{"compound": "ZnSe", "system": "iron interstitial defect, charge state +1, 3 unpaired electrons", "method": "DFT (PBEsol)", "distance from Fe to Se (the 4th to 6th nearest Se) [Å]": 2.87, "stretching force constant between Fe and Se (the 4th to 6th nearest Se) [eV/Å²]": 0.5}